Simulation summary

Within DFT-r2SCAN, tetragonal SnMg₄La₅ (P4/mmm) is found to have an electrons per atom (filled shells, La 5d) of 2.6, a band centre from the Fermi level (filled shells, La 5d) of -1.19 eV, an electrons per atom (filled shells, La 4f) of 0.1, a band centre from the Fermi level (filled shells, La 4f) of -0.74 eV, an electrons per atom (filled shells, Sn 5s) of 1.4 and a band centre from the Fermi level (filled shells, Sn 5s) of -7.18 eV.
Y2InN (P63/mmc) was studied in DFT-r2SCAN, where its electrons per atom (filled shells, Y 4d) equals 1.7, its band centre from the Fermi level (filled shells, Y 4d) equals -2.29 eV, its electrons per atom (filled shells, In 5s) equals 1.2, its band centre from the Fermi level (filled shells, In 5s) equals -4.96 eV, its electrons per atom (filled shells, In 5p) equals 2.2 and its band centre from the Fermi level (filled shells, In 5p) equals -1.62 eV.
Within DFT-r2SCAN, orthorhombic PdMg₂Ca (Cmcm) is found to have an electrons per atom (filled shells, Pd 4d) of 9.7 and a band centre from the Fermi level (filled shells, Pd 4d) of -3.18 eV.
Within DFT-r2SCAN, monoclinic In₂Ag₃La (C2/m) is found to have an electrons per atom (filled shells, In 5s) of 1.3, a band centre from the Fermi level (filled shells, In 5s) of -5.76 eV, an electrons per atom (filled shells, In 5p) of 2.4 and a band centre from the Fermi level (filled shells, In 5p) of -2.45 eV.
orthorhombic SnAuEu (Imm2) was studied in DFT-r2SCAN, where its electrons per atom (filled shells, Eu 5d) equals 1.7, its band centre from the Fermi level (filled shells, Eu 5d) equals -3.20 eV, its electrons per atom (filled shells, Eu 4f) equals 6.9, its band centre from the Fermi level (filled shells, Eu 4f) equals -0.33 eV, its electrons per atom (filled shells, Au 5d) equals 9.6 and its band centre from the Fermi level (filled shells, Au 5d) equals -4.90 eV.
trigonal MgAgF₆ (P3̄1c) was studied in DFT-r2SCAN, where its electrons per atom (filled shells, Ag 4d) equals 8.6, its band centre from the valence band top (filled shells, Ag 4d) equals -4.79 eV, its electrons per atom (filled shells, F 2p) equals 5.6 and its band centre from the valence band top (filled shells, F 2p) equals -2.46 eV.
La7Bi (Fm-3m) was studied in DFT-r2SCAN, where its electrons per atom (filled shells, La 5d) equals 2.3, its band centre from the Fermi level (filled shells, La 5d) equals -0.98 eV, its electrons per atom (filled shells, La 4f) equals 0.1, its band centre from the Fermi level (filled shells, La 4f) equals -0.67 eV, its electrons per atom (filled shells, Bi 6s) equals 1.6 and its band centre from the Fermi level (filled shells, Bi 6s) equals -10.76 eV.
Within DFT-r2SCAN, hexagonal Zr₄InC₂Bi (P6̄m2) is found to have an electrons per atom (filled shells, Zr 4d) of 2.9, a band centre from the Fermi level (filled shells, Zr 4d) of -2.69 eV, an electrons per atom (filled shells, In 5s) of 1.2, a band centre from the Fermi level (filled shells, In 5s) of -5.26 eV, an electrons per atom (filled shells, In 5p) of 2.2 and a band centre from the Fermi level (filled shells, In 5p) of -2.21 eV.